Simulation summary

crystal	symmetry	system	method	remark	calculated band gap [eV]
SrCaCdTeO6	Cm, #8	with the lattice vectors of SrCaMgTeO6	HSE06	-	4.23
HfSn2GeO8	Immm, #71	-	HSE06	-	3.32
NaHSe (sodium hydroselenide)	Amm2, #38	-	r2SCAN+rVV10	doubtful: this method may have relaxed the cell to another structure than the given one	2.48
Li2SrS2	P-3m1	on the lattice of Li2SrSe2	DD-r2SCANH	-	5.18